Relaxed structures from a DFT study of N on O's site near the interface of amorphous Al2O3 on amorphous In3GaZn2O8

They can include metastable forms and reference structures, such as a clean host or a free molecule. Learned potentials proposed many of the starting structures, and made any amorphous part.

A periodic cell (Al52Ga10In30NO157Zn20, charge +3), relaxed in r2SCAN:
270
Lattice="11 0 0 0 11 0 0 0 26.1985" pbc="T T T"
O 0.351 10.102 0.212
In 8.286 3.498 0.312
O 7.529 9.452 0.276
In 2.557 3.748 0.642
O 5.569 7.117 0.64
Zn 6.86 0.193 0.818
Zn 3.56 0.353 0.766
O 9.246 5.148 1.039
Ga 5.739 5.228 1.058
In 3.487 7.443 1.102
In 9.399 9.145 1.107
O 5.966 3.171 1.165
O 1.34 7.758 1.184
O 3.862 5.204 1.441
In 0.091 6.068 1.402
Zn 0.068 2.418 1.596
O 9.193 2.275 1.724
O 3.285 9.684 1.73
O 3.306 2.036 1.934
Zn 1.347 9.727 1.954
O 1.052 3.95 2.283
O 9.422 7.5 2.427
O 5.849 0.085 2.484
O 0.867 0.801 2.579
O 8.868 10.562 2.594
Zn 8.463 5.713 2.714
In 5.332 2.116 2.812
O 6.529 5.604 2.789
O 3.969 7.274 3.169
Zn 4.145 5.191 3.423
Ga 10.351 0.105 3.533
Ga 2.349 1.535 3.479
Zn 8.88 2.728 3.542
In 4.314 9.474 3.543
O 0.571 6.509 3.607
O 0.248 9.442 3.638
O 7.174 1.97 3.943
O 9.441 4.496 4.031
Ga 10.201 7.732 4.119
Zn 2.321 7.124 4.249
In 7.287 10.692 4.16
O 3.563 0.373 4.291
O 4.723 3.527 4.257
In 0.66 4.436 4.302
O 6.144 8.931 4.31
O 10.062 1.515 4.641
In 6.439 6.882 4.559
O 2.659 5.291 4.813
O 1.792 2.565 4.913
O 8.555 7.112 5.036
O 2.949 8.715 5.208
Zn 1.196 9.498 5.365
O 8.866 10.155 5.588
In 6.354 2.85 5.651
O 6.879 4.978 5.735
O 10.871 8.092 5.902
Zn 4.35 0.474 6.043
O 6.4 0.519 6.007
In 3.203 3.851 6.119
In 8.992 4.987 6.074
O 5.125 6.829 6.231
O 0.137 4.826 6.306
In 9.193 1.018 6.494
Zn 1.189 1.621 6.542
O 4.54 2.344 6.642
O 8.181 2.935 6.774
In 8.912 8.388 6.846
O 1.134 10.687 6.846
Zn 0.425 6.554 7.045
In 3.899 8.219 7.069
Zn 5.866 5.454 7.32
O 10.639 2.042 7.542
O 4.356 10.24 7.57
O 2.131 2.878 7.748
O 9.404 6.405 7.673
O 1.804 7.758 7.851
O 7.173 8.699 7.942
In 6.482 10.732 7.99
O 4.198 4.705 8.083
Ga 0.93 9.461 8.185
O 8.41 0.55 8.412
In 4.017 2.535 8.703
O 10.187 9.146 8.779
O 5.97 1.689 8.932
In 7.8 2.748 8.867
O 6.836 4.823 8.902
In 0.405 3.067 9.155
O 4.398 7.948 9.181
Zn 8.677 5.574 9.258
O 9.449 3.82 9.739
Zn 2.3 7.458 9.769
O 1.842 9.641 9.795
In 4.021 10.002 9.806
O 3.342 0.96 9.889
In 6.606 8.121 9.868
In 4.829 5.214 10.065
In 9.304 0.077 10.219
O 6.124 10.163 10.159
O 0.028 1.233 10.279
Ga 10.17 8.056 10.327
O 1.857 3.801 10.419
O 8.529 7.182 10.402
Zn 1.656 0.373 10.633
O 0.549 6.912 10.595
O 4.62 3.24 10.712
Zn 5.951 1.543 10.909
O 7.972 1.653 10.885
O 3.208 6.315 11.051
O 6.028 6.512 11.152
O 9.874 9.515 11.512
Ga 3.031 2.887 11.641
In 1.385 5.383 11.882
In 9.121 2.994 11.95
O 3.755 9.528 11.983
N 2.034 1.349 12.186
Zn 7.877 6.433 12.158
In 4.495 7.454 12.317
O 10.825 3.984 12.406
O 7.88 4.577 12.587
O 5.257 1.226 12.671
O 6.225 8.58 12.716
Zn 5.473 10.337 12.841
O 2.909 4.214 12.884
O 9.937 1.375 13.256
Ga 9.904 9.004 13.307
Ga 0.743 1.477 13.539
O 8.685 7.608 13.49
In 2.448 9.442 13.619
O 0.602 8.412 13.737
O 0.832 5.709 13.991
O 3.384 7.516 14.002
Al 10.913 4.249 14.139
Ga 5.859 2.073 14.186
O 5.644 3.914 14.225
Al 7.48 4.256 14.284
O 7.677 2.438 14.389
Zn 3.835 4.539 14.438
O 1.364 0.013 14.498
In 7.124 8.521 14.617
O 0.882 2.896 14.705
O 6.326 10.486 14.655
O 9.392 9.956 14.825
O 9.383 4.526 14.972
Al 0.706 7.12 14.957
In 9.088 1.1 15.213
O 7.241 5.746 15.347
O 3.043 9.408 15.682
O 5.208 1.601 15.9
O 4.028 5.807 15.945
Al 8.942 5.977 15.944
O 10.164 7.279 15.86
Al 3.617 7.662 15.866
O 5.596 7.72 15.953
O 1.888 6.906 16.211
Al 1.818 10.561 16.242
Al 6.097 0.092 16.284
O 2.978 3.561 16.256
Al 9.741 8.991 16.322
Al 5.749 5.895 16.417
Al 1.185 2.665 16.47
O 8.05 8.52 16.634
O 10.348 2.089 16.666
Al 2.334 5.219 16.703
O 7.777 0.433 16.78
O 2.03 1.177 16.854
Al 4.513 2.902 16.939
O 0.278 9.756 16.905
O 0.609 4.334 17.033
O 5.721 4.205 17.212
Al 9.747 3.587 17.428
O 5.463 9.883 17.397
O 8.863 5.17 17.514
Al 6.511 8.318 17.504
O 8.015 2.899 17.848
O 3.82 7.794 17.857
O 6.603 6.442 17.976
Al 7.244 4.475 18.121
O 2.566 10.291 18.192
Al 7.883 1.24 18.352
O 4.179 2.059 18.429
Al 4.061 9.442 18.362
O 2.507 5.33 18.452
Al 2.517 1.162 18.694
Al 0.809 9.652 18.651
O 1.392 2.589 18.805
Al 2.681 6.994 18.939
Al 1.086 4.38 19.097
O 1.291 8.026 19.147
O 6.44 0.629 19.184
O 10.168 3.518 19.217
O 10.115 9.119 19.244
O 6.799 8.588 19.257
O 9.299 0.9 19.368
O 0.015 5.765 19.508
O 0.762 0.222 19.564
Al 10.858 1.866 19.553
Al 7.186 6.855 19.697
Al 5.038 1.587 19.942
O 7.479 4.779 19.878
Al 10.635 7.475 19.892
Al 9.394 5.056 20.018
O 8.903 6.843 20.058
O 4.5 9.406 20.151
Al 6.352 10.035 20.309
Al 9.446 10.369 20.265
O 3.33 0.921 20.383
O 3.411 6.816 20.529
O 5.869 2.889 20.938
O 1.823 4.314 20.883
O 5.906 6.437 20.879
O 7.946 10.233 21.095
O 0.404 1.917 21.291
Al 6.094 4.688 21.313
Al 4.789 7.807 21.294
O 5.533 0.414 21.408
Al 0.923 0.202 21.464
Al 3.772 10.543 21.483
Al 2.926 5.51 21.598
O 0.141 7.452 21.616
O 2.071 9.854 21.563
O 9.762 4.659 21.712
O 10.396 10.385 21.734
O 6.123 8.819 21.977
Al 1.368 3.1 22.088
O 4.329 4.602 22.206
Al 6.415 1.752 22.262
Al 1.701 8.197 22.409
Al 0.093 5.751 22.565
O 3.599 8.25 22.607
O 8.107 2.185 22.708
O 1.859 6.332 22.744
Al 7.54 9.532 22.662
O 7.146 4.812 22.824
Al 8.715 3.921 22.939
O 2.759 2.405 22.987
O 0.674 4.074 23.328
O 3.944 10.903 23.315
O 0.974 0.423 23.448
Al 10.438 9.991 23.437
Al 4.107 3.423 23.524
O 8.969 8.879 23.476
O 7.012 10.995 23.648
O 5.553 2.397 23.69
Al 2.615 0.869 23.887
O 10.009 5.984 23.911
O 0.728 8.805 23.875
O 4.986 6.389 24.116
Al 8.337 1.229 24.236
Al 6.546 5.726 24.246
Al 4.113 7.856 24.229
Al 5.358 10.743 24.374
Al 9.252 7.4 24.474
O 9.779 0.277 24.576
O 9.296 3.487 24.581
O 5.342 9.046 24.848
Al 0.011 3.962 24.939
O 7.547 7.083 24.853
O 3.981 3.39 25.306
Al 0.473 0.653 25.352
O 2.781 8.009 25.355
O 2.3 0.703 25.57
Al 5.652 2.577 25.604
O 6.573 4.565 25.584
Al 0.998 8.427 25.645
O 7.425 1.747 25.667
O 5.151 0.739 25.84
O 0.362 2.384 25.836
Al 6.529 8.171 25.843
O 10.235 7.812 25.877
O 1.019 4.983 25.992

A periodic cell (Al52Ga10In30NO157Zn20, charge +4, net moment 1 μB), relaxed in r2SCAN:
270
Lattice="11 0 0 0 11 0 0 0 26.1985" pbc="T T T"
O 0.331 10.099 0.204
In 8.276 3.513 0.293
O 7.511 9.474 0.258
In 2.526 3.724 0.624
O 5.526 7.123 0.619
Zn 6.88 0.227 0.821
Zn 3.563 0.346 0.771
Ga 5.703 5.225 1.02
O 9.259 5.171 0.96
O 5.922 3.176 1.133
In 3.458 7.434 1.105
In 9.378 9.15 1.088
O 1.317 7.755 1.187
O 3.824 5.194 1.413
In 0.089 6.053 1.392
Zn 0.004 2.458 1.595
O 9.135 2.256 1.686
O 3.25 9.667 1.721
O 3.246 2.028 1.943
Zn 1.315 9.753 1.946
O 1.024 3.975 2.288
O 5.774 0.134 2.44
O 9.41 7.508 2.394
O 0.801 0.823 2.557
Zn 8.452 5.732 2.621
O 8.804 10.565 2.565
O 6.531 5.573 2.708
In 5.291 2.143 2.774
O 3.951 7.232 3.176
Zn 4.032 5.15 3.388
Ga 10.272 0.146 3.494
Ga 2.263 1.55 3.486
Zn 8.801 2.783 3.474
In 4.262 9.476 3.539
O 0.527 6.528 3.639
O 0.183 9.473 3.612
O 7.136 1.967 3.967
O 9.4 4.537 3.989
Ga 10.165 7.769 4.091
O 6.145 8.915 4.092
In 7.205 10.703 4.106
O 4.614 3.495 4.229
Zn 2.285 7.113 4.234
O 3.36 0.297 4.314
In 0.579 4.436 4.307
In 6.367 6.886 4.411
O 10.049 1.592 4.593
O 2.588 5.284 4.824
O 1.702 2.547 4.975
O 8.505 7.16 4.986
O 2.935 8.677 5.209
Zn 1.198 9.527 5.271
O 8.786 10.245 5.542
In 6.254 2.892 5.6
O 6.795 4.985 5.566
O 6.135 0.407 5.912
O 10.816 8.171 5.921
In 8.888 5.061 6.002
Zn 4.144 0.468 6.056
In 3.105 3.824 6.104
O 5.322 7.068 6.237
O 0.035 4.778 6.335
In 9.083 1.172 6.369
Zn 1.115 1.548 6.61
O 4.474 2.342 6.636
In 8.78 8.443 6.732
O 8.093 3.039 6.758
O 1.32 10.636 6.806
Zn 0.311 6.558 6.97
In 3.874 8.192 7.049
Zn 5.906 5.541 7.199
O 9.317 6.497 7.624
O 4.165 10.247 7.727
O 10.565 1.601 7.834
O 1.775 7.702 7.84
O 2.103 2.744 7.885
O 4.144 4.8 7.9
In 6.287 10.734 7.913
O 7.253 8.849 8.081
Ga 0.974 9.429 8.094
O 8.099 0.696 8.164
In 4.055 2.75 8.665
O 6.819 4.905 8.841
In 7.637 2.868 8.854
O 10.241 9.346 8.851
O 5.794 1.669 9.016
O 4.539 7.803 9.135
In 0.397 3.04 9.199
Zn 8.694 5.624 9.225
In 9.553 0.388 9.506
O 9.448 3.848 9.684
Zn 2.135 7.315 9.716
In 4.79 5.525 9.812
O 1.856 9.611 9.762
In 3.925 9.773 9.878
In 6.66 8.199 9.976
O 5.943 10.215 10.195
O 1.756 4.005 10.445
O 8.538 7.251 10.43
Ga 10.132 8.157 10.354
O 0.04 1.317 10.561
O 4.58 3.511 10.561
O 0.421 6.908 10.584
O 8.084 1.636 10.701
Zn 6.181 1.183 10.894
O 3.147 6.401 11.038
Zn 0.8 10.616 11.037
O 6.067 6.475 11.157
O 2.507 0.707 11.522
Ga 3.115 3.43 11.594
O 10.252 9.561 11.61
In 9.222 2.874 11.909
In 1.227 5.512 11.97
O 3.748 9.438 11.998
N 2.288 1.713 12.189
Zn 7.926 6.377 12.166
In 4.557 7.346 12.36
O 10.891 3.874 12.497
O 5.332 1.196 12.608
O 8.056 4.54 12.643
O 6.27 8.553 12.674
Zn 5.484 10.295 12.864
O 2.878 4.499 12.989
O 10.066 1.35 13.332
Ga 9.995 8.983 13.368
O 8.746 7.622 13.462
Ga 0.847 1.525 13.649
In 2.53 9.316 13.677
O 0.67 8.391 13.867
O 0.654 5.745 14.027
O 3.476 7.438 14.049
Ga 5.914 2.019 14.142
O 5.696 3.871 14.183
Al 10.908 4.199 14.228
Al 7.533 4.2 14.299
O 1.548 0.021 14.411
O 7.733 2.38 14.356
Zn 3.926 4.54 14.505
In 7.17 8.514 14.594
O 6.347 10.458 14.661
O 0.991 2.926 14.784
O 9.434 9.941 14.857
Al 0.699 7.098 15.071
In 9.139 1.077 15.246
O 9.424 4.411 15.174
O 7.295 5.708 15.354
O 3.096 9.363 15.71
O 5.262 1.587 15.872
Al 3.686 7.627 15.909
O 4.09 5.788 16.014
Al 8.959 5.959 16.026
O 10.169 7.268 15.96
O 5.649 7.7 15.95
O 1.945 6.863 16.238
Al 1.878 10.542 16.21
Al 6.136 0.074 16.282
O 3.044 3.547 16.289
Al 5.813 5.883 16.441
Al 9.756 8.998 16.372
Al 1.25 2.652 16.573
O 8.065 8.523 16.636
O 10.412 2.058 16.697
Al 2.401 5.189 16.74
O 7.815 0.413 16.787
O 2.106 1.144 16.82
Al 4.58 2.875 16.932
O 0.332 9.757 16.876
O 0.655 4.351 17.041
O 5.779 4.182 17.213
Al 9.772 3.594 17.366
O 5.493 9.875 17.399
Al 6.537 8.315 17.507
O 8.895 5.185 17.61
O 8.056 2.889 17.822
O 3.865 7.786 17.866
O 6.635 6.439 17.988
Al 7.273 4.448 18.151
O 2.605 10.274 18.197
Al 7.911 1.235 18.349
O 4.224 2.03 18.41
Al 4.101 9.435 18.372
O 2.539 5.316 18.485
Al 0.85 9.657 18.626
Al 2.564 1.138 18.674
O 1.423 2.57 18.713
Al 2.704 6.994 18.925
Al 1.086 4.368 19.078
O 1.302 8.019 19.121
O 6.471 0.63 19.181
O 10.215 3.513 19.179
O 10.128 9.117 19.186
O 6.822 8.587 19.262
O 9.324 0.886 19.357
O 0.792 0.217 19.538
Al 10.88 1.851 19.503
O 0.045 5.763 19.528
Al 7.205 6.857 19.71
Al 10.644 7.465 19.807
Al 5.068 1.59 19.933
O 7.495 4.771 19.895
Al 9.41 5.045 19.974
O 8.929 6.847 20.061
O 4.521 9.41 20.158
Al 9.457 10.35 20.245
Al 6.372 10.033 20.311
O 3.35 0.938 20.369
O 3.428 6.828 20.514
O 1.825 4.263 20.85
O 5.871 2.897 20.929
O 5.918 6.439 20.881
O 7.967 10.225 21.095
O 0.412 1.911 21.248
Al 6.093 4.69 21.314
Al 4.798 7.802 21.312
Al 0.936 0.204 21.442
O 5.55 0.42 21.396
Al 2.917 5.486 21.509
O 2.105 9.87 21.545
Al 3.803 10.575 21.469
O 0.148 7.489 21.6
O 9.754 4.62 21.677
O 10.435 10.331 21.698
O 6.125 8.826 21.984
Al 1.367 3.08 22.077
O 4.296 4.605 22.181
Al 6.413 1.761 22.26
Al 1.744 8.281 22.431
Al 0.017 5.674 22.555
O 1.738 6.37 22.567
O 3.588 8.214 22.627
O 8.102 2.183 22.692
Al 7.543 9.54 22.668
O 7.138 4.813 22.819
Al 8.698 3.915 22.928
O 2.75 2.396 22.98
O 0.685 4.085 23.317
O 3.951 10.903 23.296
O 0.972 0.427 23.416
Al 10.443 10.009 23.426
Al 4.092 3.43 23.51
O 8.982 8.886 23.458
O 7.01 0 23.644
O 5.542 2.411 23.671
Al 2.615 0.858 23.879
O 9.931 5.987 23.855
O 0.739 8.822 23.863
O 4.969 6.37 24.089
Al 8.339 1.246 24.232
Al 6.537 5.737 24.238
Al 4.116 7.84 24.251
Al 5.356 10.742 24.373
Al 9.223 7.407 24.468
O 9.784 0.291 24.559
O 9.311 3.457 24.553
O 7.518 7.109 24.843
O 5.321 9.049 24.849
Al 0.018 3.928 24.941
O 3.959 3.387 25.288
O 2.753 7.971 25.34
Al 0.475 0.646 25.361
O 2.297 0.658 25.556
O 7.405 1.761 25.645
Al 5.633 2.572 25.584
O 6.568 4.573 25.568
Al 0.982 8.423 25.645
O 5.133 0.746 25.823
O 0.393 2.379 25.837
O 10.227 7.819 25.845
Al 6.508 8.186 25.853
O 1.016 4.981 25.962

A periodic cell (Al52Ga10In30NO157Zn20, charge +2, net moment 1 μB), relaxed in r2SCAN:
270
Lattice="11 0 0 0 11 0 0 0 26.1985" pbc="T T T"
O 0.332 10.062 0.238
O 7.557 9.459 0.295
In 8.247 3.442 0.498
In 2.576 3.736 0.68
O 5.57 7.158 0.674
Zn 6.903 0.206 0.832
Zn 3.592 0.337 0.784
O 9.269 5.094 1.079
Ga 5.766 5.264 1.074
In 3.488 7.446 1.104
In 9.415 9.11 1.141
O 6.006 3.155 1.204
O 1.341 7.713 1.175
O 3.886 5.209 1.429
In 0.121 6.001 1.438
Zn 0.083 2.391 1.662
O 3.301 9.666 1.747
O 9.223 2.191 1.821
O 3.333 2.02 1.93
Zn 1.366 9.714 1.956
O 1.091 3.933 2.31
O 9.492 7.435 2.4
O 5.889 0.08 2.488
O 0.892 0.759 2.632
O 8.915 10.486 2.694
O 6.58 5.602 2.786
Zn 8.516 5.672 2.772
In 5.36 2.093 2.858
O 4.014 7.256 3.167
Zn 4.169 5.194 3.409
Ga 2.385 1.518 3.477
In 4.395 9.488 3.529
Ga 10.389 0.062 3.634
O 0.622 6.449 3.634
O 0.268 9.378 3.6
Zn 8.998 2.643 3.666
O 7.23 1.942 3.952
O 9.569 4.449 4.118
Ga 10.238 7.679 4.1
O 4.754 3.547 4.246
In 7.36 10.698 4.235
O 3.667 0.416 4.278
Zn 2.383 7.121 4.269
O 6.218 8.941 4.29
In 0.732 4.4 4.378
In 6.45 6.882 4.552
O 10.166 1.448 4.807
O 2.667 5.297 4.845
O 1.842 2.563 4.897
O 8.567 7.076 4.973
O 3.062 8.732 5.188
Zn 1.268 9.391 5.269
In 6.505 2.768 5.701
O 6.916 4.875 5.724
O 8.946 10.172 5.683
O 10.921 8.005 5.849
Zn 4.428 0.478 6.046
In 3.374 3.841 6.041
O 6.463 0.498 6.065
In 8.993 4.954 6.094
O 5.207 6.887 6.241
Zn 1.348 1.523 6.527
O 4.674 2.346 6.642
O 0.175 4.666 6.613
O 1.106 10.612 6.686
In 9.475 0.895 6.772
O 8.406 2.845 6.8
In 8.902 8.384 6.826
Zn 0.412 6.546 7.072
In 3.99 8.294 7.085
Zn 5.888 5.44 7.289
O 2.247 2.916 7.594
O 9.347 6.415 7.575
O 4.346 10.358 7.635
O 1.872 7.699 7.775
O 7.121 8.77 7.893
O 0.017 1.618 8.032
O 4.2 4.721 8.045
Ga 0.935 9.357 8.024
In 6.52 10.815 8.098
O 10.223 8.946 8.539
In 0.485 3.593 8.63
O 8.464 0.599 8.664
In 4.052 2.579 8.673
In 7.821 2.8 8.83
O 6.844 4.775 8.896
O 5.975 1.742 8.991
Zn 8.499 5.779 9.168
O 4.294 8.083 9.193
O 9.549 4.096 9.495
O 1.738 9.855 9.598
Zn 1.163 0.777 9.652
Zn 2.304 7.472 9.716
In 6.495 8.204 9.785
In 3.852 10.213 9.85
O 3.067 1.225 9.955
In 4.778 5.253 9.99
Ga 10.157 8.129 10.231
O 6.033 10.212 10.224
O 1.697 3.835 10.35
O 8.474 7.306 10.352
O 0.526 6.932 10.51
In 9.16 0.389 10.708
O 4.556 3.323 10.726
O 10.859 1.551 10.802
O 7.939 2.151 10.941
Zn 5.96 1.887 10.982
O 3.176 6.302 11.027
O 5.978 6.564 10.993
O 9.866 9.548 11.371
Ga 2.905 2.78 11.488
In 9.107 3.753 11.531
In 1.386 5.375 11.825
O 3.815 9.499 11.884
Zn 7.815 6.904 12.216
In 4.497 7.46 12.226
O 5.491 1.171 12.648
N 2.077 1.344 12.564
O 10.816 3.636 12.588
O 7.884 4.98 12.592
Zn 5.645 10.276 12.64
Ga 0.201 1.718 12.712
O 6.3 8.421 12.734
O 2.735 4.069 12.873
O 9.783 0.519 13.063
Ga 9.948 9.51 13.306
O 2.665 0.655 13.531
O 8.828 7.984 13.505
In 2.547 9.519 13.547
O 0.572 5.789 13.735
O 0.63 8.714 13.811
O 3.416 7.594 13.922
O 5.755 3.843 14.142
Ga 6.036 1.989 14.177
Al 7.566 4.307 14.226
Zn 3.909 4.314 14.291
O 7.843 2.462 14.368
Al 10.975 4.181 14.369
O 0.312 2.319 14.59
O 6.373 10.447 14.635
In 7.172 8.524 14.66
Al 0.635 7.181 14.786
O 9.328 4.559 14.912
O 9.546 10.045 15.107
In 9.244 1.12 15.201
O 7.24 5.776 15.34
O 3.01 9.45 15.624
O 4.023 5.754 15.789
Al 3.592 7.627 15.756
O 5.307 1.566 15.888
O 10.181 7.232 15.871
Al 8.947 5.94 15.962
O 1.887 6.888 15.989
O 5.576 7.697 15.961
O 3.042 3.425 16.104
O 0.747 4.33 16.091
Al 1.086 2.526 16.233
Al 6.151 0.039 16.262
Al 5.719 5.87 16.349
Al 9.786 8.917 16.419
Al 2.341 5.154 16.451
Al 1.921 10.376 16.573
O 8.077 8.445 16.706
O 7.794 0.438 16.799
O 1.922 1.084 16.807
O 10.313 2.105 16.872
Al 4.529 2.829 16.89
O 0.355 9.634 17.046
O 5.659 4.2 17.178
O 5.47 9.835 17.382
O 8.797 5.067 17.509
Al 6.511 8.263 17.509
Al 9.442 3.416 17.581
O 3.741 7.76 17.809
O 7.805 2.843 18.003
O 6.557 6.389 17.99
Al 7.112 4.499 18.164
O 2.336 5.282 18.256
O 2.622 10.268 18.259
Al 7.81 1.146 18.397
O 4.158 2.03 18.418
Al 4.108 9.367 18.387
Al 2.49 1.199 18.719
O 1.361 2.651 18.754
Al 0.794 9.604 18.805
Al 2.635 6.909 18.885
O 6.376 0.543 19.212
O 10.102 3.49 19.235
O 1.286 7.971 19.211
Al 1.155 4.371 19.276
O 6.739 8.538 19.278
O 9.271 0.867 19.387
O 10.12 9.1 19.351
Al 10.836 1.852 19.519
O 0.014 5.714 19.507
O 0.788 0.251 19.551
Al 7.158 6.816 19.727
O 7.439 4.783 19.91
Al 5.021 1.567 19.977
Al 9.374 5.038 20.018
O 8.887 6.811 20.018
Al 10.622 7.423 19.957
O 4.463 9.365 20.171
Al 9.408 10.361 20.32
O 3.295 0.936 20.406
Al 6.31 9.991 20.351
O 3.393 6.719 20.479
O 1.88 4.288 20.948
O 5.883 6.412 20.916
O 5.867 2.85 20.981
O 7.907 10.211 21.118
O 0.418 1.942 21.259
Al 4.758 7.776 21.287
O 5.491 0.39 21.423
Al 6.088 4.655 21.37
Al 0.913 0.23 21.514
Al 3.739 10.533 21.496
O 2.029 9.841 21.55
O 9.784 4.653 21.689
Al 2.934 5.527 21.693
O 0.079 7.438 21.672
O 10.369 10.439 21.77
O 6.09 8.807 21.988
Al 1.352 3.085 22.149
Al 6.458 1.688 22.328
O 4.341 4.598 22.258
Al 1.641 8.165 22.421
Al 0.054 5.761 22.591
O 3.557 8.204 22.584
O 8.127 2.277 22.713
Al 7.485 9.56 22.705
O 1.828 6.302 22.816
O 7.14 4.851 22.87
O 2.756 2.423 23.042
Al 8.763 4.065 23.021
O 3.925 10.884 23.326
O 0.992 0.469 23.435
O 0.599 4.042 23.368
O 8.919 8.878 23.498
Al 10.377 9.98 23.458
O 6.979 0.076 23.595
Al 4.125 3.415 23.565
O 5.562 2.389 23.723
O 9.789 5.874 23.849
Al 2.625 0.87 23.917
O 0.703 8.83 23.885
O 4.95 6.403 24.159
Al 4.102 7.885 24.224
Al 8.509 1.492 24.291
Al 6.507 5.741 24.29
Al 5.365 10.78 24.373
Al 9.198 7.369 24.475
O 9.799 0.303 24.588
O 9.296 3.33 24.636
O 5.356 9.072 24.834
O 7.507 7.097 24.886
Al 0.023 3.839 25.007
O 3.993 3.373 25.344
Al 0.49 0.598 25.384
O 2.778 8.05 25.355
O 2.308 0.613 25.586
Al 5.671 2.572 25.635
O 6.577 4.573 25.623
O 7.442 1.749 25.702
Al 0.985 8.404 25.651
O 10.232 7.772 25.836
O 5.161 0.743 25.855
O 0.404 2.313 25.895
Al 6.52 8.206 25.868
O 1.008 4.93 25.994
